Simulation summary

HSE06 predicts that monoclinic Bi2LiSbO6 (P2_1/c) has a net moment of 0.00 μB per atom.